Simulation summary

## Y2CoAgSb2 in R3m, rhombohedral, (11-20) surface, 4.6 Å thick layer
PBEsol results
electron affinity: 3.38 eV

## Ge2SiC in R3m
PBE+D3(BJ) results
density of states within about 0.2 eV of the Fermi level: 0.139 states/eV per atom

## ScGaAlN3 in P3m1, trigonal, Si_Ga center (site 2 of 2), site fraction 1/6
MACE-MPA-0+D3(BJ) (machine-learned potential) results
substitution energy: -1.25 eV

## GeSi2N4 in Pm, monoclinic, Si_Ge (q = 0) center (site 2 of 2), 28 atoms/cell
HSE06@PBE results
calculated widest gap near the Fermi level: 5.313 eV
calculated gap between filled and empty levels: 5.313 eV